Ru2PO5 (I4_1/amd) / N12 / N(E) within ~0.4 eV of E_F: 0.215 states/eV per atom
β-tungsten / r2SCAN+SOC / N(E) within ~0.4 eV of E_F: 0.364 states/eV per atom
CoIrPt2Si2 (P-4m2) / rSCAN / N(E) within ~0.4 eV of E_F: 0.690 states/eV per atom
NbO (Pm-3m), As substituting for Nb, 1 in 12 / PBEsol / N(E) within ~0.4 eV of E_F: 0.318 states/eV per atom
Co2HfCSi (Cmcm) / HSE06 / N(E) within ~0.4 eV of E_F: 0.526 states/eV per atom
Mo5RuIrAl (Pmm2), point defect V_Mo^{×} (site 1 of 3), 32-site supercell / HISS / N(E) within ~0.4 eV of E_F: 0.511 states/eV per atom
TaNbPd6 (P-6m2) / LDA (VWN) / N(E) within ~0.4 eV of E_F: 0.515 states/eV per atom
Pd5Au2Zn2 (C2/m), neutral Pd vacancy (next to 3 Au, 6 Pd and 3 Zn), 36-atom cell / r2SCAN+SOC / N(E) within ~0.4 eV of E_F: 0.463 states/eV per atom